Calculated properties

compound  space group  case  theory  remark  result
SrCuMnTe₃  P2₁/m, No. 11  -  HISS  -  magnetization M 0.69 μ_B/atom
Sr2CaP2O8  R-3m  -  MACE-MPA-0 (machine-learned potential)  -  G_H 41.93 GPa; VRH Young's modulus 109.0 GPa; C11 145.4 GPa; C12 65.86 GPa; C13 50.84 GPa; C33 190.3 GPa
Sr2FeNiO6  Fm-3m  -  HSEsol  -  largest local spin magnetic moment μ_spin 3.294 μB
Ca₃V₂O₈ (calcium orthovanadate)  C2/m, No. 12  Fe-for-Ca substitution (site 1 of 2), site fraction 1/12  PBEsol  doubtful: the cell's symmetry or starting geometry may have kept it from a lower structure  substitutional energy 6.01 eV